Computed values

compound & space group & theory & magnetic moment [μB/atom] \\
\hline
tin(IV) fluoride & I4$_{1}$22, tetragonal & DFT (PBE) & 0.0 \\